compound, space group, system, functional, remark, result
monoclinic Cs1 Ga1 Se3(010) surface, P21/c, film 12.8 angstroms in thickness, LDA, doubtful: it includes the strain energy of another functional's geometry, surface energy γ 0.17 J/m²
rhombohedral Co1 Cu4 Ni1, R-3m, "neutral Cu_Ni, pure-element reservoirs, 24-atom supercell", PBE, -, ΔE_f -0.15 eV